DFT results

Task: estimate the optB88-vdW//r2SCAN+rVV10 result for the reaction HfCl4 → HfCl3* + Cl* at a full inhibitor layer of benzenethiol (bound by PhSH + OH* → C6H5S* + H2O; 4.2 per nm²) on amorphous HfO2 film surface with an areal OH density of 6.7/nm² (in-plane cell area 1.19 nm²) (remark: not checked against measurements; one patch of a glass that a learned potential made).
Answer: E_TS relative to the separated reactants 0.37 eV, barrier height measured from the adsorbed state 0.92 eV, change in transition-state energy due to the inhibitor (inhibited − uninhibited, most favorable site on each) 2.37 eV and energy of the adsorbed products relative to the separated reactants 0.08 eV

Task: estimate the r2SCAN+rVV10 result for polar orthorhombic (Pca21) Hf0.5Zr0.5O2 with Sc on 12.5% of the cation sites and compensating vacancies on 3.12% of the O sites (stress-free, one quasi-random Hf14Zr14Sc4O62 cell, uniform polarization reversal with oxygen crossing the cation planes, through Pbcm).
Answer: average displacement of the anions with respect to the cations 0.783 Å and effective anion charge averaged over the switching path -2.01 e

Task: estimate the r²SCAN result for Cu migration by the interstitial mechanism in rhombohedral LaAlO3 (R-3c) (path: the lowest for long-range travel, charge +2) (remark: rough, as the host's stress is far from linear; the supercell may bias an open shell's anisotropy; depends on the cell's size; a doubtful electronic state; it may have changed its form; not checked against measurements).
Answer: lowest migration barrier over all orientations with uniaxial stress along [100] giving +1% strain 1.902 eV

Q: What does r²SCAN give for a pair of substitutional Cu and Ti atoms on the Al sublattice of Al (Fm-3m) (108-site supercell, pair separation 4.03 Å, lattice-site separation 3.99 Å, 4 common host neighbors)?
A: The relaxation volume difference ΔΩ_rel (pair minus sum of isolated defects) is 0.6 Å3, the max. displacement of a matrix atom is 0.05 Å, the Bader charge on Cu is -0.83 e, the nearest Cu–Al separation is 2.75 Å, the distance of the copper atom from its nominal lattice position is 0.05 Å and the Bader charge on Ti is 0.91 e.

Task: estimate the ωB97M-V with measured sublimation enthalpies result for the reaction Ru(cymene)(tmm)(g) + 28 O3(g) → Ru(s) + 14 CO2(g) + 10 H2(g) + 28 O2(g) (cymene: p-cymene, tmm: trimethylenemethane) (remark: this method missed its lab check).
Answer: ΔH_rxn(298 K) -110.70 eV

Q: What does HSE give for Ge on Ga's site in beta-Ga2O3 (C2/m) (on the 4i site with 4 O neighbours at a mean 1.85 Å)?
A: The nearest-neighbour Ge–O distance, charge state +1 is 1.75 Å and the Ge dopant offset from the lattice site at q = +1 is 0.01 Å.

Q: What does transition-state theory on RPBE//r2SCAN+rVV10 give for the etch step (*Si)2SiBr2 + HBr(g) → (*Si)SiBr3 + *SiH (HBr breaking the Si-Si back bond; once the site has reacted with 1 HBr) on H-terminated Si(100)-(2×1) (one H per dimer atom) (A_cell = 1.18 nm²) (remark: r2SCAN+rVV10 missed its lab check on barriers)?
A: The log10 of the elementary-step rate per free surface site in s⁻¹ from the gas at p = 1 Torr and T = 25 °C is -26.7, the log10 of the elementary-step rate per free surface site in s⁻¹ from the gas at p = 1 Torr and T = 250 °C is -14.0 and the log10 of the elementary-step rate per free surface site in s⁻¹ from the gas at p = 1 Torr and T = 600 °C is -7.1.

Q: What does binary-encounter-Bethe (BEB) theory on Hartree-Fock orbitals with an ωB97M-V threshold give for gaseous CrOF4 (name: tetrafluorooxochromium) (remark: not checked against measurements; its ionization threshold is unsure; Hartree-Fock's electronic state may differ from DFT's)?
A: The total electron ionization (EI) cross-section maximum is 7.73 Å² and the incident electron energy at maximum ionization cross section is 126 eV.

Q: What does HSE give for an aluminum vacancy defect in AlAs (lowest-energy configuration for each charge state) (remark: the spin is unsure; it may have changed its form; not checked against measurements)?
A: The strain-induced change in formation energy of the defect in charge state -1 with the Fermi level at the valence band maximum, most favourable orientation, (001) biaxial strain of -2% is -297 meV.

Q: What does r2SCAN+rVV10//rev-vdW-DF2 give for AlI adsorbed on Cu(111) (remark: the same calculation in rev-vdW-DF2 missed its lab check on binding energies)?
A: The harmonic ΔG_ads at 200 °C, 10 Pa is -1.50 eV, the harmonic ΔG_ads at 300 °C, 10 Pa is -1.26 eV and the harmonic ΔG_ads at 400 °C, 10 Pa is -1.02 eV.

Q: What does rev-vdW-DF2//r2SCAN+rVV10 give for the reaction [C4H10O3P]H* + Hf(NMe2)4 → [C4H10O3P]Hf(NMe2)3* + HNMe2 (Hf(NMe2)4 = tetrakis(dimethylamido)hafnium) at a full inhibitor layer of butylphosphonic acid (bound by BuPO3H2 + OH* → PC4H10O3* + H2O; 3.4 per nm²), less one molecule per cell, on amorphous TiO2 film surface with an areal OH density of 4.1/nm² (in-plane cell area 1.46 nm²) (remark: not checked against measurements; one patch of a glass that a learned potential made; the reference layer relaxed to a lower form)?
A: The energy of the adsorbed products relative to the separated reactants is -2.12 eV and the ΔE_rxn (separated reactants → separated products) is -1.59 eV.

Q: What does r²SCAN give for an O atom (bonded to 4 Zn; 2.55 Å from the defect) at an O vacancy (charge 0; the missing O was bonded to 1 In and 3 Zn; nearest metals Zn at 1.6 Å, Zn at 1.8 Å, In at 1.9 Å, Zn at 3.1 Å and Zn at 3.2 Å) in amorphous indium-zinc oxide (1:3 In:Zn) (remark: such values missed their lab check; a learned potential made the glass; it may ionize in a larger cell)?
A: The NQCC C_Q for ¹⁷O is 3.34 MHz and the EFG asymmetry parameter η is 0.59.